1. monoclinic Pb3SiCl2 (space group C2/m, monoclinic): r2SCAN+SOC density of electronic states g(E) within roughly 0.4 eV on either side of the Fermi level 0.217 states/eV per atom
2. orthorhombic MgLaScIn (space group Imm2, orthorhombic): DFT-PBEsol density of electronic states g(E) within roughly 0.4 eV on either side of the Fermi level 0.791 states/eV per atom
3. monoclinic SrPdZnGa (space group Cm, monoclinic): DFT (r2SCAN) density of electronic states g(E) within roughly 0.4 eV on either side of the Fermi level 0.424 states/eV per atom
4. Hf3Rh6Zn2Ga (space group Immm), at 5 GPa: DFT (r2SCAN) density of electronic states g(E) within roughly 0.4 eV on either side of the Fermi level 0.422 states/eV per atom
5. orthorhombic WRu3O8 (space group Immm, orthorhombic): DFT-PBEsol density of electronic states g(E) within roughly 0.4 eV on either side of the Fermi level 0.498 states/eV per atom, polycrystalline shear modulus in the Voigt-Reuss-Hill approximation 91.68 GPa, VRH Young's modulus 247.5 GPa, ν (Hill average) 0.350, longitudinal acoustic velocity (polycrystalline average) 7.021 km/s, polycrystalline shear wave velocity 3.375 km/s
6. orthorhombic W2IrRh5 (space group Amm2, orthorhombic): BEEF-vdW density of electronic states g(E) within roughly 0.4 eV on either side of the Fermi level 0.750 states/eV per atom, mixing enthalpy with respect to P63/mmc WIr3 and P63/mmc WRh3 -5.386 meV per atom
7. monoclinic Ca4Rh2NiPdZn2 (space group Cm, monoclinic): HSEsol density of electronic states g(E) within roughly 0.4 eV on either side of the Fermi level 0.318 states/eV per atom
8. trigonal PdTe2 (space group P-3m1, trigonal): r2SCAN+SOC density of electronic states g(E) within roughly 0.4 eV on either side of the Fermi level 0.473 states/eV per atom
9. rhombohedral Ge3TeSe8 (space group R-3m, rhombohedral), in the Sn3TeSe8 lattice: r2SCAN+rVV10 density of electronic states g(E) within roughly 0.4 eV on either side of the Fermi level 0.253 states/eV per atom
10. orthorhombic BaCa3ZnAg (space group Imm2, orthorhombic): optB86b-vdW density of electronic states g(E) within roughly 0.4 eV on either side of the Fermi level 0.900 states/eV per atom
11. trigonal Sn4Ge7Si (space group P3m1, trigonal), -3% (0001) biaxial strain: GAM density of electronic states g(E) within roughly 0.4 eV on either side of the Fermi level 0.178 states/eV per atom
12. NiSi2 (space group Pnnm): hybrid DFT (HSE06) density of electronic states g(E) within roughly 0.4 eV on either side of the Fermi level 0.238 states/eV per atom
13. orthorhombic Mg3Hf2TiZr3Pd3 (space group Cmm2, orthorhombic): DFT (r2SCAN) density of electronic states g(E) within roughly 0.4 eV on either side of the Fermi level 0.574 states/eV per atom, Γ-point frequency of the computational cell's topmost phonon branch 265.5 cm⁻¹, mixing enthalpy with respect to P4mm MgHfZrPd and P4mm MgTiZrPd 7.069 meV per atom
14. monoclinic Pd10ZnIn (space group C2/m, monoclinic): DFT (r2SCAN) density of electronic states g(E) within roughly 0.4 eV on either side of the Fermi level 0.989 states/eV per atom
15. tetragonal Ge2C (space group I-4m2, tetragonal): DFT (r2SCAN) density of electronic states g(E) within roughly 0.4 eV on either side of the Fermi level 0.050 states/eV per atom
16. hexagonal ZrTaB4 (space group P6/mmm, hexagonal), (2+2) SL: GAM density of electronic states g(E) within roughly 0.4 eV on either side of the Fermi level 0.170 states/eV per atom
17. tetragonal ScFeCo2C (space group P4/mmm, tetragonal): DFT-PBEsol density of electronic states g(E) within roughly 0.4 eV on either side of the Fermi level 0.667 states/eV per atom, DOS spin polarization near EF -24.95 %, max. atomic spin moment ms 0.472 Bohr magnetons
18. orthorhombic NbW2Mo9 (space group Immm, orthorhombic): WC density of electronic states g(E) within roughly 0.4 eV on either side of the Fermi level 0.590 states/eV per atom
19. trigonal NbMoSi4C6 (space group P3m1, trigonal): HSE12s density of electronic states g(E) within roughly 0.4 eV on either side of the Fermi level 0.211 states/eV per atom, DOS spin polarization near EF 1.89 %, max. atomic spin moment ms 0.298 Bohr magnetons
20. orthorhombic Sr2CoIrIn4 (space group Amm2, orthorhombic): v2-sregTM density of electronic states g(E) within roughly 0.4 eV on either side of the Fermi level 0.728 states/eV per atom
21. orthorhombic Rb3NaH4Po4 (space group Imm2, orthorhombic): DFT-PBEsol density of electronic states g(E) within roughly 0.4 eV on either side of the Fermi level 0.378 states/eV per atom
22. orthorhombic ordered Al0.625In0.375 (space group Amm2, orthorhombic): DFT-PBEsol density of electronic states g(E) within roughly 0.4 eV on either side of the Fermi level 0.437 states/eV per atom, Γ-point frequency of the computational cell's topmost phonon branch 310.9 cm⁻¹
23. hexagonal Fe3GaSi2 (space group P6/mmm, hexagonal), -0.8% (0001) biaxial strain: DFT-PBEsol density of electronic states g(E) within roughly 0.4 eV on either side of the Fermi level 0.505 states/eV per atom, Γ-point frequency of the computational cell's topmost phonon branch 484.1 cm⁻¹, max. atomic spin moment ms 1.502 Bohr magnetons, E_strain 2.195 meV per atom, average in-plane stress (tensile positive) -3.531 GPa
24. tetragonal ordered Hf0.25Zr0.75H2 (space group I4/mmm, tetragonal): DFT (r2SCAN) density of electronic states g(E) within roughly 0.4 eV on either side of the Fermi level 0.211 states/eV per atom, Γ-point frequency of the computational cell's topmost phonon branch 1372 cm⁻¹, mixing enthalpy with respect to I4/mmm ZrH2 and I4/mmm HfH2 -1.469 meV per atom
25. Hf6MoWCo4 (space group I4/mmm): DFT-PBEsol density of electronic states g(E) within roughly 0.4 eV on either side of the Fermi level 0.849 states/eV per atom, polycrystalline shear modulus in the Voigt-Reuss-Hill approximation 60.69 GPa, VRH Young's modulus 163.4 GPa, second-order elastic constant C11 276.8 GPa, second-order elastic constant C12 148.7 GPa, second-order elastic constant C13 115.1 GPa
26. ZrSnPt3Se10 (space group P3m1): GFN1-xTB (tight binding) (remark: doubtful: it relaxed to a cell whose proportions differ from the given one's by over 8%) density of electronic states g(E) within roughly 0.4 eV on either side of the Fermi level 0.532 states/eV per atom
27. trigonal CPb3 (space group P3m1, trigonal): DFT (LDA) density of electronic states g(E) within roughly 0.4 eV on either side of the Fermi level 0.400 states/eV per atom
28. Ti2NbAlC2 (space group P63mc): rev-vdW-DF2 density of electronic states g(E) within roughly 0.4 eV on either side of the Fermi level 0.349 states/eV per atom
29. hexagonal TiNiGa (space group P-62m, hexagonal): DFT (LDA) density of electronic states g(E) within roughly 0.4 eV on either side of the Fermi level 0.641 states/eV per atom
30. tetragonal TaAl2 (space group P4/mmm, tetragonal): AM05 density of electronic states g(E) within roughly 0.4 eV on either side of the Fermi level 0.644 states/eV per atom
31. orthorhombic MnFe2Al3 (space group Cmmm, orthorhombic): hybrid DFT (HSE06) (remark: doubtful: the cells may be in different spin or electronic states, so their differences needn't come from the stated change) density of electronic states g(E) within roughly 0.4 eV on either side of the Fermi level 0.274 states/eV per atom, DOS spin polarization near EF -7.89 %, max. atomic spin moment ms 3.776 Bohr magnetons
32. Ta4AlGe (space group I422): DFT (r2SCAN) density of electronic states g(E) within roughly 0.4 eV on either side of the Fermi level 0.567 states/eV per atom, Γ-point frequency of the computational cell's topmost phonon branch 426.9 cm⁻¹